DFT results

At the r2SCAN+U+rVV10 level, Rb5CrCl8 (space group Cmmm) shows an effective hole mass along the crystallographic c axis of 4.3 m0.

At the r2SCAN+rVV10 level, KCdAsCl6 (space group P312) shows a valence-band hole effective mass within the ab plane of 17 m0 and an effective hole mass along the crystallographic c axis of 4.6 m0.

At the r2SCAN+U+rVV10 level, RbCo2SbCl8 (space group R-3) shows a valence-band hole effective mass within the ab plane of 7.4 m0 and an effective hole mass along the crystallographic c axis of 9.1 m0.

At the r2SCAN+rVV10 level, U2H2I3Br (space group P3m1) shows a valence-band hole effective mass within the ab plane of 6.4 m0.

At the r²SCAN level, K2PuNb3O12 (space group R-3m) shows a valence-band hole effective mass within the ab plane of 4.5 m0 and an effective hole mass along the crystallographic c axis of 2.2 m0.

According to r²SCAN, rubidium chlorochromate (RbCrO3Cl) (space group P2_1/c) has an effective hole mass along the crystallographic c axis of 4.1 m0 and a b-axis hole effective mass of 34 m0.

At the r2SCAN+U level, vanadium(III) oxyfluoride (VOF) (space group Ama2) shows a m_h* (∥ a) of 1.9 m0, an effective hole mass along the crystallographic c axis of 3.3 m0 and a b-axis hole effective mass of 6.2 m0.

According to r2SCAN+rVV10, Cs2KInI4 (space group P2/m) has a hole effective mass at 4° from the a axis of 1.6 m0, a b-axis hole effective mass of 2.5 m0 and a hole eff. mass (4° from ab-plane normal) of 4.1 m0.

At the r2SCAN+rVV10 level, Sr3TaP3O (space group Pnma) shows an effective hole mass along the crystallographic c axis of 0.73 m0, a m_h* (∥ a) of 0.89 m0 and a b-axis hole effective mass of 3.9 m0.

At the r2SCAN+rVV10 level, Cs3BaMg2Br9 (space group P-3m1) shows a valence-band hole effective mass within the ab plane of 2.0 m0 and an effective hole mass along the crystallographic c axis of 2.8 m0.

At the r2SCAN+rVV10 level, Ba(O2)F3 (space group P-1) shows an effective hole mass m_h parallel to [110] of 4.4 m0 and an effective mass of holes at an angle of 25° to [1−10] of 8.4 m0.

At the r²SCAN level, Ba2CaWN4 (space group Pmmn) shows a b-axis hole effective mass of 0.74 m0, an effective hole mass along the crystallographic c axis of 3.1 m0 and a m_h* (∥ a) of 4.9 m0.